## reaction MoCp(CO)2* → Mo(CO)2* + (Cp)* on Mo(321)
RPBE//rev-vdW-DF2 results
remark: this method puts whole depositions too far uphill
reaction energy E_rxn, non-interacting separate adsorbates: -0.62 eV

## reaction Ru(C6H6)(chd)* + O* → Ru(cyclo[CCHCHCHCHCH])(chd)* + OH* on Ru(10-15), chd: 1,3-cyclohexadiene
RPBE//rev-vdW-DF2 results
remark: this method puts whole depositions too far uphill
reaction energy E_rxn, non-interacting separate adsorbates: -1.57 eV